Computed values

formula  space group  system  method  remark  result
amorphous mixed oxide of indium, gallium and zinc in the atomic proportions 1:1:2  -  O atom (bonded to 1 In and 3 Zn; 3.20 Å from the defect) at an O vacancy holding one H (charge +1; as H on metal; the missing O was bonded to 1 Ga and 2 Zn; nearest metals Ga at 1.8 Å, Zn at 2.0 Å, Zn at 2.5 Å, Zn at 3.5 Å and Zn at 3.7 Å)  HSE06 on r2SCAN geometries  such values missed their lab check; a learned potential made the glass  nuclear quadrupole coupling constant C_Q of ¹⁷O 1.50 MHz
Ru on Cu(111)-supported pseudomorphic bilayer Zn (one adatom)  -  -  r2SCAN+rVV10  this method missed its lab check on metal adatoms; the adatom is metastable, as it's lower once it enters or rearranges the surface; functionals disagree on its spin; the added element's arrangement is assumed  Ead, free-atom reference (negative for exothermic adsorption) -3.587 eV
TaAs (tantalum arsenide)  I41md  unsupported Ø 0.43 nm nanowire with [110] axial orientation, made, wire stoichiometry Ta2As2, 4 atoms in the 1D unit cell  DFT (r2SCAN)  not checked against measurements; magnetic here, unlike the bulk, perhaps spuriously  per-atom excess energy E_exc vs. bulk (0 K) 1.734 eV atom⁻¹; excess energy per unit nominal surface area at 0 K 1.70 J m-2
H-terminated Si(111) (apart from the reaction site)  -  band of the bend of SiH bonded to three Si (4 modes per cell) at the reacting site before the step SiH2Cl2(g) → SiHCl2* + H* (at two neighbouring top atoms (bare Si and bare Si)), slab model with a cell area of 1.2 nm²  DFT (PBEsol)  -  ω_harm (intensity-weighted mean) 590 cm⁻¹
Ru (ruthenium)  P63/mmc  substitutional Rh impurity (Rh_Ru)  r2SCAN + defect scattering theory  -  isotropic average of the dilute-limit defect resistivity per at.% 0.503 μΩ cm per at.%; Δρ0,a/c in the dilute limit 0.547 μΩ cm per at.%; dilute-limit defect resistivity per at.% for current along c 0.414 μΩ cm per at.%
amorphous mixed oxide of indium, gallium and zinc in the atomic proportions 2:1:1  -  In atom (bonded to 6 O; 2.66 Å from the defect) at interstitial H (charge +1; as a hydroxyl; nearest metals Ga at 2.5 Å, In at 2.7 Å, In at 3.0 Å, In at 3.3 Å and Zn at 3.5 Å)  DFT (r2SCAN)  such values missed their lab check, which had only other elements; a learned potential made the glass  ¹¹⁵In quadrupolar coupling constant C_Q 202 MHz; electric field gradient asymmetry parameter 0.68
amorphous CaMgSi2O6  -  reaction Si-O + H2O → Si-OH + H-O of one molecule with one Si-O bond, at one 1.91 Å bond picked for a low product, with the attacked Si bonded to 5 O, and the leaving O to 2 Si and 1 Mg at angles of 93° and 138° to the bond, with the molecule beside it, before it reacts  r2SCAN+rVV10  a learned potential made the glass; other bonds change too  Bader atomic charge Q of the attacked silicon centre 3.25 e; Bader charge q(O) of the leaving atom -1.64 e; Bader charge of the molecule-derived O -1.41 e; Bader charge q(H) of the transferred atom 0.67 e
C3La2Ni5  P4/mbm  r2SCAN-relaxed structure  LAK  -  ballistic conductance per unit area across the (001) plane 0.0895 ×10¹⁵ S/m²; ballistic conductance per unit area across the (100) plane 0.0846 ×10¹⁵ S/m²; ballistic conductance per unit area across the (110) plane 0.0781 ×10¹⁵ S/m²; ballistic conductance per unit area across the (101) plane 0.0921 ×10¹⁵ S/m²; ballistic conductance per unit area across the (111) plane 0.0912 ×10¹⁵ S/m²
bilayer-stepped 4H-SiC(000-1), otherwise H-saturated  -  reaction CH3* + H* → CH2* + H2(g) (elimination from an adsorbed fragment; the group's H leaves with the other site's H, and its C atom bonds to that site) at two neighbouring atoms of a step's edge (Si-CH3 and Si-H), 2.62 nm² simulation cell  r2SCAN+rVV10  -  d(H–H) at the TS (bond formed) 0.82 Å; d(C–Si) at the TS (bond formed) 2.97 Å; R(C-H) in the transition-state geometry, bond broken 2.18 Å; R(Si-H) in the transition-state geometry, bond broken 2.11 Å; lower bound on ν_imag at the transition state 700 cm⁻¹
gas-phase dissociative electron attachment e⁻ + Ti(vinyl)(OMe)3 → Ti(OMe)3 + C2H3⁻  -  -  ωB97M-V//ωB97X-D3(BJ)  not checked against measurements  thermochemical onset at 0 K 1.96 eV
adsorbed Rh monomer on clean W2N(001) in the tetragonal β-Mo2N-type phase  -  -  transition-state theory on RPBE with rev-vdW-DF2's prefactor  the same calculation in r2SCAN+rVV10 missed its lab check on barriers; the surface is metastable, as it has a lower form  Γ_hop per path in the easiest direction at 25 °C 9.9e-10 s⁻¹; Γ_hop per path in the easiest direction at 100 °C 1.7e-05 s⁻¹; Γ_hop per path in the easiest direction at 250 °C 1.1 s⁻¹; Γ_hop per path in the easiest direction at 400 °C 500 s⁻¹
amorphous In-Zn-O with In:Zn = 1:1  -  In atom (bonded to 5 O and 1 H; to 6 O without the defect; 2.12 Å from the defect) at an O vacancy holding one H (charge +1; as H on metal; the missing O was bonded to 2 In and 1 Zn; nearest metals Zn at 1.9 Å, In at 1.9 Å, In at 2.1 Å, Zn at 3.4 Å and Zn at 3.5 Å)  DFT (r2SCAN)  not checked against measurements; a learned potential made the glass; without the cell's charged background, about 0.2 eV higher per unit of positive charge; with the core hole its sign may differ  initial-state In 1s core-level shift (CLS) from the mean In binding energy in the defect-free film 0.54 eV; In 1s binding energy shift without final-state effects, relative to the same atom in the absence of the defect 0.73 eV